{"compound": "argutite (germanium(IV) oxide)", "system": "Ta-on-Ge substitution (Ta_Ge), 1 out of 16", "method": "DFT (r2SCAN)", "lattice parameter a [Å]": 4.438, "lattice constant c [Å]": 2.905, "average distance from the impurity site to the 6 nearest atoms [Å]": 1.983, "volume change per atom [%]": 2.499}